Calculated properties

Within ωB97X-D3(BJ), the vapor-phase protonolysis of V(N(CH3)2)4 with HCOOH, yielding V(N(CH3)2)3(HCOO) + HN(CH3)2 is found to have a reacting V-N bond length in reactant 1 of 1.85 angstrom, a Mayer bond order in reactant 1 of the V–N bond involved in the reaction of 0.95, a Hirshfeld partial charge on the V atom of the first reactant of 0.43 e, a r(H-O) for the reacting bond of reactant 2 of 0.97 angstrom and a MBO(H–O) for the reacting bond in the second reactant of 0.95.
Within HSE06 on r2SCAN geometries, P_Si at the Si core of the 90° Shockley partial dislocation in cubic silicon carbide (SiC) [F-43m, #216] (Burgers vector 1/6⟨112⟩, line along ⟨110⟩, glide plane (111), core structure: glide set, with the double-period reconstruction, one defect per 12.3 Å of line) (remark: not checked against measurements) is found to have an equilibrium charge state q at the dislocation core for EF = E_VBM + Eg/2 of 1 e and an equilibrium charge state q in the bulk for EF = E_VBM + Eg/2 of 1 e.
A complex of an Ag-on-Zn substitution and an Al-on-Zn substitution in wurtzite zinc oxide (charge 0, C1 symmetry, local vibrational mode: the 3rd highest of 8) was studied in PBEsol at r2SCAN's lattice (remark: its lab check passed, but had no case like this), where its harmonic frequency equals 658 1/cm.
Within PBE0-D3(BJ)//ωB97X-D3(BJ), an intermediate of the gas-phase ligand exchange Al(CH3)2Cl + Al(N(CH3)2)3 → Al(N(CH3)2)(CH3)Cl + Al(N(CH3)2)2(CH3) (singlet, with both the old and the new bonds) (remark: not checked against measurements) is found to have an enthalpy at 298 K with respect to the infinitely separated reactants of -152.5 kJ mol⁻¹.
Within r²SCAN, O at an interstitial site in amorphous In-Ga oxide (In:Ga = 1:2 at. ratio) (charge -2, as an oxide ion, with O bonded to Ga at 1.92 Å, In at 2.04 Å, In at 2.06 Å) (remark: a learned potential made the glass) is found to have a highest harmonic LVM wavenumber of the defect in a rigid host of 645 1/cm and a net charge on that O (Bader partitioning) of -1.30 e.
orthorhombic SnCu3 (100) [Pmmn, #59] (D0a structure, axes b < c < a, 16.4 Å slab, with a stepped cut in a cell of 4.28 × 9.56 Å, for the outermost Cu atom) was studied in r²SCAN, where its QTAIM atomic charge equals -0.07 e and its minimum Cu-Cu distance equals 2.47 angstrom.
oxalic acid cleavage of the Zr-O bond in Zr(OH)3-OZr(OH)3, a cluster model of ZrO2, in aqueous solution (3 additional explicit water molecules, 1 M etchant, alternative to the lowest pathway found, incoming group binds to the metal first) was studied in r2SCAN-D4/SMD//B3LYP-D4 (remark: this method missed its lab check; the vibrations don't confirm a saddle; the metal has fewer neighbors than in many solids, so may react far more easily than its film; the metal may hold too few waters; ωB97M-V's barriers on metals are below measured ones; forms with a further bridge, which can be much lower, were left out), where its Gibbs energy of activation at 25 °C taken as the largest increase from the reactants or any preceding minimum equals 48.8 kJ mol⁻¹.
Within harmonic transition-state theory on r2SCAN+rVV10//rev-vdW-DF2, the reaction Al(CH3)3Cl* → Al(CH3)3* + Cl* on Ru(0001) (remark: the same calculation in rev-vdW-DF2 missed its lab check on barriers; a bond is so stretched that an adsorbate may be little more than its pieces; only an estimate, as no saddle converged) is found to have a log10 kf(200 °C) in s⁻¹ of 10.1, a log10 kf(300 °C) in s⁻¹ of 10.6 and a log10 kf(400 °C) in s⁻¹ of 11.0.
Cl at an interstitial site in amorphous In-Ga-Zn oxide (In:Ga:Zn = 1:4:1 at. ratio) (mean across sites) was studied in DD-PBE0 + transition-state theory with r2SCAN prefactors (remark: a learned potential made the glass; not checked against measurements; a lower hop is often missed; one hop doesn't show how mobile it is), where its log10 of the Cl hopping rate in s⁻¹ over the lowest barrier, charge state -1, at 100 °C equals -6.7, its log10 of the Cl hopping rate in s⁻¹ over the lowest barrier, charge state -1, at 250 °C equals -1.0 and its log10 of the Cl hopping rate in s⁻¹ over the lowest barrier, charge state -1, at 400 °C equals 2.2.
An Os-on-Si substitution in hexagonal tantalum disilicide (TaSi2) [P6_222, #180] (chemical potentials bounded by the elemental phases or spontaneous vacancy formation, competing compounds not considered) was studied in optB86b-vdW on r2SCAN geometries (remark: not checked against measurements), where its Os impurity formation energy in the Ta-rich limit, referenced to bulk Os equals 1.21 eV and its Os impurity formation energy in the Si-rich limit, referenced to bulk Os equals 1.89 eV.
Within r2SCAN+rVV10 on rescaled rev-vdW-DF2 geometries, subsurface P interstitial at the Si-terminated PtSi(011) surface (cell convention b < a < c, P, 1.3 nm⁻², most stable site with depth d ≤ 2.37 Å) (remark: the same calculation in rev-vdW-DF2 missed its lab check on pure metals; metastable, as a structure with a displaced host atom lies over 1 eV lower) is found to have an absorption energy of P relative to PH3(g) − 3/2 H2(g) (negative = exothermic) of 2.50 eV and an energy with respect to surface-adsorbed P of 2.76 eV.
aqueous [Bi(SO4)(OH)(H2O)5] (distorted pentagonal bipyramidal, singlet, ligand bound by 1 sulfuryl O; ligand, in any protonation state: sulfate) was studied in ωB97M-V/SMD//B3LYP-D4 with no outer waters, where its IAO partial charge of Bi equals 1.76 e, its Σq_IAO over the SO4 ligand equals -1.58 e, its average intrinsic atomic orbital (IAO) charge per coordinated water molecule equals 0.08 e, its partial charge on the hydroxide ligand from intrinsic atomic orbital analysis equals -0.57 e and its intrinsic atomic orbital (IAO) charge of the most positive hydrogen equals 0.429 e.